{"compound": "bare Ru(0001)", "system": "band of the antisymmetric stretch of H bonded to Ru and Si (mixed with the symmetric stretch of H bonded to Ru and Si; 2 modes per cell) at the reacting site after the step SiH3(NiPr2) → SiH3* + NiPr2*, 1.0 nm² cell", "method": "r²SCAN+rVV10", "remark": "the product may have lower forms", "participation of the named motion in the band [%]": 50}